Calculated properties

We ran r²SCAN on monoclinic WTa2 [C2/m] and found that its a is 10.34 Å, its lattice parameter b is 3.234 Å and its c is 6.544 Å.
We ran rVV10 on substitutional hafnium on the vanadium site in orthorhombic MoNbV2S8 [Imm2] (on 1 of 4 sublattice sites) and found that its a is 3.312 Å, its lattice parameter b is 24.23 Å, its c is 5.739 Å, its average distance from the dopant site to its 6 nearest neighbors is 2.524 Å and its volume change per atom is 2.994 %.
When tetragonal Al3Rh [P42/mnm] is calculated with r²SCAN, the a is 6.517 Å and the c is 6.361 Å.
We ran HSE on orthorhombic AlIn4P4Sb [Imm2] and found that its a is 4.199 Å, its lattice parameter b is 4.200 Å, its c is 29.67 Å, its theoretical density is 4.645 g/cc, its average nearest-neighbor distance is 2.542 Å and its min. internuclear distance is 2.430 Å.
We ran r²SCAN on monoclinic ZnCo2B [P21/m] and found that its a is 2.661 Å, its lattice parameter b is 5.263 Å, its c is 5.752 Å, its theoretical density is 8.223 g/cc, its average nearest-neighbor distance is 2.086 Å and its mean nearest-neighbour (NN) distance of cobalt for a coordination number of 3 is 1.994 Å.
When trigonal Mo2WS5Te [P3m1] is calculated with r2SCAN+rVV10, the a is 3.229 Å and the c is 19.07 Å.
When monoclinic In2B2As3Sb [Cm] is calculated with r²SCAN, the a is 12.94 Å, the lattice parameter b is 3.815 Å, the c is 7.031 Å, the theoretical density is 5.790 g/cc, the average nearest-neighbor distance is 2.258 Å and the conventional-cell β is 99.03 °.
We ran r²SCAN on Sn substituting for Mg in MgAg4Al2 [R-3m] (1 in 4) and found that its a is 4.497 Å, its c is 21.74 Å, its average distance from the dopant site to its 14 nearest neighbors is 3.038 Å and its volume change per atom is 2.763 %.
When hexagonal Zn2IrGe [P63/mmc] is calculated with r²SCAN, the a is 4.155 Å, the c is 8.249 Å, the theoretical density is 10.65 g/cc, the average nearest-neighbor distance is 2.519 Å and the min. internuclear distance is 2.399 Å.
We ran r²SCAN on substitutional oxygen on the fluorine site in cubic RhNaF6 [Fm-3m] (x_O = 4.17%) (remark: doubtful) and found that its a is 8.262 Å, its average distance from the dopant site to its nearest neighbor is 1.754 Å and its volume change per atom is 0.473 %.
When substitutional selenium on the sulfur site (site 2 of 3) in monoclinic Cr5S8 [C2/m] (on 1 of 16 sublattice sites) is calculated with r²SCAN (remark: not the ground state), the a is 11.19 Å, the lattice parameter b is 6.887 Å, the c is 8.109 Å, the average distance from the dopant site to its 3 nearest neighbors is 2.448 Å and the volume change per atom is 0.669 %.
When monoclinic TiHfSe3Te [Pm] is calculated with r2SCAN+D3(BJ), the a is 6.350 Å, the lattice parameter b is 3.699 Å, the c is 6.427 Å, the theoretical density is 6.500 g/cc, the average nearest-neighbor distance is 2.617 Å and the conventional-cell β is 90.26 °.
When tetragonal Fe2CeGe2 [I4/mmm] is calculated with GGA-PBEsol, the a is 4.036 Å, the c is 9.693 Å, the theoretical density is 8.351 g/cc, the average nearest-neighbor distance is 2.475 Å and the mean nearest-neighbour (NN) distance of iron for a coordination number of 4 is 2.310 Å. As measured, it has a = 4.07 Å (CeAl2Ga2 type).
When Hf substituting for Zr in gamma-ZrH [P42/mmc] (6.25% Hf) is calculated with r²SCAN, the a is 3.243 Å, the c is 4.964 Å, the average distance from the dopant site to its 4 nearest neighbors is 2.016 Å and the volume change per atom is -0.503 %.
When substitutional selenium on the arsenic site in trigonal AuLaAsH [P3m1] (on 1 of 8 sublattice sites) is calculated with r²SCAN, the a is 4.395 Å, the c is 4.544 Å, the average distance from the dopant site to its 3 nearest neighbors is 2.912 Å and the volume change per atom is 0.857 %.
We ran r²SCAN on K3Ag3Sb2 [R-3m] and found that its a is 6.150 Å and its c is 22.79 Å.
When substitutional bismuth on the tellurium site (site 2 of 3) in monoclinic GaBa2Te4 [P21/m] (on 1 of 16 sublattice sites) is calculated with r²SCAN, the a is 8.185 Å, the lattice parameter b is 6.810 Å, the c is 9.903 Å, the average distance from the dopant site to its nearest neighbor is 2.656 Å and the volume change per atom is 0.320 %.
We ran r²SCAN on IrRh [R-3m] and found that its a is 2.703 Å and its c is 13.23 Å.
When Ti2RhCo5 [I4/mmm] is calculated with GGA-PBEsol, the a is 5.062 Å and the c is 7.173 Å.
We ran r²SCAN on tetragonal Al5Cu2CoRu2 [P4mm] and found that its a is 2.967 Å and its c is 14.54 Å.
When substitutional copper on the germanium site (next to 1 S and 5 Te) in monoclinic Ge6SSeTe4 [Pm] (on 1 of 24 sublattice sites) is calculated with GGA-PBEsol, the a is 7.311 Å, the lattice parameter b is 4.040 Å, the c is 9.914 Å, the average distance from the dopant site to its 6 nearest neighbors is 2.856 Å and the volume change per atom is -1.549 %.
We ran r2SCAN+rVV10 on ScGeTe3 [P21/m] and found that its a is 7.329 Å, its lattice parameter b is 3.948 Å, its c is 10.24 Å, its theoretical density is 5.611 g/cc, its average nearest-neighbor distance is 2.784 Å and its conventional-cell β is 91.66 °.
We ran r²SCAN on triclinic Ga2In4As5Sb [P1] and found that its a is 4.262 Å, its lattice parameter b is 7.414 Å and its c is 11.31 Å.
When substitutional tin on the silicon site (site 2 of 2) in kyanite (Al2SiO5) (on 1 of 4 sublattice sites) is calculated with HSE, the a is 5.616 Å, the lattice parameter b is 7.234 Å, the c is 7.989 Å, the average distance from the dopant site to its 4 nearest neighbors is 1.907 Å and the volume change per atom is 4.044 %.